Computed values

compound; case; functional; remark; initial-state chemical shift of the O 1s binding energy from its mean in the defect-free film [eV]; initial-state chemical shift of the O 1s XPS binding energy from the same atom's defect-free value [eV]
InGaZnO4 (amorphous, low density, 5.24 g/cm³); "O atom (bonded to 1 In, 1 Ga and 1 Zn; 3.69 Å from the defect) at interstitial H (charge -1; as H on metal; nearest metals In at 1.8 Å, In at 2.9 Å, Zn at 3.3 Å, In at 3.4 Å and Zn at 3.5 Å)"; DFT (r2SCAN); "not checked against measurements; a learned potential made the glass; usually not the lowest form at this charge; without the cell's charged background, about 0.2 eV higher per unit of positive charge; with the core hole its sign may differ"; -0.51; -0.05